Calculated properties

GaNi2SbTi2 in No. 122 was studied in r2SCAN meta-GGA, where its electron effective mass m* equals 0.97 m_0.
AtFPb in No. 129 was studied in r²SCAN+rVV10, where its electron effective mass m* equals 0.37 m_0.
H2O13Ti6 in No. 12 was studied in r2SCAN meta-GGA, where its electron effective mass m* equals 6.10 m_0.
Within r2SCAN meta-GGA, P6Sc2Sr3U in No. 12 is found to have an electron effective mass m* of 7.70 m_0.
Within r²SCAN+rVV10, HgO8Re2Sr in No. 12 is found to have an electron effective mass m* of 1.90 m_0.
Within r²SCAN+U, LiO6V3 in No. 1 is found to have an electron effective mass m* of 7.70 m_0.
Within r²SCAN+rVV10, Na2TlSb in Fm-3m is found to have an electron effective mass m* of 0.15 m_0.
Within r²SCAN+U, MoO5S in No. 2 is found to have an electron effective mass m* of 1.20 m_0.
Within r²SCAN+rVV10, O3SnTi in No. 11 is found to have an electron effective mass m* of 3.60 m_0.
Bi2Cs2K2Zn in No. 166 was studied in r²SCAN+rVV10, where its electron effective mass m* equals 0.24 m_0.
Within r2SCAN meta-GGA, CeH4Ir in No. 15 is found to have an electron effective mass m* of 0.53 m_0.
Within r2SCAN meta-GGA, Al3NdO7Sr in No. 35 is found to have an electron effective mass m* of 0.50 m_0.
Within r²SCAN+rVV10, C4H11NO2 in No. 14 is found to have an electron effective mass m* of 1.20 m_0.
Cu2HfSe3 in No. 11 was studied in r²SCAN+rVV10, where its electron effective mass m* equals 0.58 m_0.
AgF4Ni in No. 14 was studied in r²SCAN+U, where its electron effective mass m* equals 4.10 m_0.
Within r2SCAN meta-GGA, arsenopyrite-type P2Rh in No. 14 is found to have an electron effective mass m* of 1.80 m_0.
CuF6Zr in No. 12 was studied in r2SCAN meta-GGA, where its electron effective mass m* equals 37.00 m_0.
Ra(BF4)2 in C2/m was studied in r2SCAN meta-GGA, where its electron effective mass m* equals 0.58 m_0.
Within r2SCAN meta-GGA, Cs5O6Pu in No. 12 is found to have an electron effective mass m* of 23.00 m_0.
Cu3O16P4Sr3 in No. 14 was studied in r2SCAN meta-GGA, where its electron effective mass m* equals 22.00 m_0.
AtInO in No. 59 was studied in r²SCAN+rVV10, where its electron effective mass m* equals 0.15 m_0.
CsRbSSe2Sn in No. 12 was studied in r²SCAN+rVV10, where its electron effective mass m* equals 0.51 m_0.
CoCrO4 in No. 62 was studied in r²SCAN+U, where its electron effective mass m* equals 4.30 m_0.
Within r²SCAN+rVV10, F12GeS2 in No. 58 is found to have an electron effective mass m* of 3.20 m_0.